[r2SCAN+rVV10] UAu2KI8 (space group #2): average Bader charge of K = 0.83 e, average Bader charge of Au = -0.02 e, average Bader charge of U = 1.95 e, average Bader charge of I = -0.34 e
[DFT (r2SCAN)] BaPd2PtAs2 (space group I4/mmm): average Bader charge of Ba = 1.43 e, average Bader charge of Pd = -0.20 e, average Bader charge of Pt = -0.93 e, average Bader charge of As = -0.05 e
[DFT (r2SCAN)] Zr2HfC2 (space group #71): average Bader charge of Hf = 1.32 e, average Bader charge of Zr = 1.56 e, average Bader charge of C = -2.22 e
[DFT (r2SCAN)] TaNb3Ir4 (space group Pmma): average Bader charge of Ta = 1.31 e, average Bader charge of Nb = 1.25 e, average Bader charge of Ir = -1.26 e
[DFT (r2SCAN)] La2CoPt (space group Amm2): average Bader charge of La = 1.26 e, average Bader charge of Co = -0.93 e, average Bader charge of Pt = -1.60 e
[DFT (r2SCAN)] Sn2ZnIr2 (space group #71): average Bader charge of Ir = -1.05 e, average Bader charge of Zn = 0.48 e, average Bader charge of Sn = 0.81 e
[DFT (r2SCAN)] PaKGeO5 (space group #15): average Bader charge of K = 0.86 e, average Bader charge of Pa = 3.04 e, average Bader charge of Ge = 2.47 e, average Bader charge of O = -1.27 e
[r2SCAN+U] PdCuTeO6 (space group #15): average Bader charge of Cu = 1.38 e, average Bader charge of Pd = 1.53 e, average Bader charge of Te = 3.37 e, average Bader charge of O = -1.05 e
[DFT (r2SCAN)] In2Rh2Ca (space group #127): average Bader charge of Ca = 1.31 e, average Bader charge of Rh = -0.94 e, average Bader charge of In = 0.28 e
[r2SCAN+U] CrAcBaO4 (space group #107): average Bader charge of Ba = 1.52 e, average Bader charge of Cr = 1.83 e, average Bader charge of Ac = 2.22 e, average Bader charge of O = -1.39 e
[r2SCAN+rVV10] Cs2SCl4 (space group #139): average Bader charge of Cs = 0.88 e, average Bader charge of S = 0.39 e, average Bader charge of Cl = -0.53 e
[DFT (r2SCAN)] Sn2Pd5Y2 (space group #123): average Bader charge of Y = 1.74 e, average Bader charge of Pd = -0.64 e, average Bader charge of Sn = -0.15 e